Simulation summary

## BeZnO2 (space group P41212)
GGA-PBE results
atomic volume: 10 Å^3/atom

## TiFeLi2O4 (space group Cm)
r2SCAN+U results
atomic volume: 9 Å^3/atom

## FeMnRbCl6 (space group Pmmm)
r2SCAN+U+rVV10 results
atomic volume: 26 Å^3/atom

## Te3S9 (space group R3)
r2SCAN+rVV10 results
atomic volume: 28 Å^3/atom

## Ag3NaSeS (space group P-6m2)
r²SCAN results
atomic volume: 22 Å^3/atom

## RuMnO4 (space group P2/c)
r2SCAN+U results
atomic volume: 10 Å^3/atom

## YLuNCl3 (space group P21/m)
HSE results
atomic volume: 22 Å^3/atom

## RbRuO3 (space group R-3)
r²SCAN results
atomic volume: 16 Å^3/atom